Formula  Case  Functional  Remark  E_seg relative to the same defect in bulk MoSi₂ (negative = bound) [eV]
diffusion of the pair of substitutional Cl and a vacancy on Si sites along the coincidence interface of tetragonal MoSi2(110) with β-Si3N4(0001)  3:1 supercell match, relative rotation 29.9°, with the strain (3.1% and 2.8%) applied to Si₃N₄  r2SCAN  this method missed its lab check; an idealized interface  -2.43
diffusion of the Si vacancy along the coincidence interface of tetragonal MoSi2(110) with Ta-terminated WC-type TaN(0001)  4:9 supercell match, relative rotation 0.1°, with the strain (2.8% and 2.5%) applied to TaN  PBEsol  the same calculation in r2SCAN missed its lab check; an idealized interface  -1.38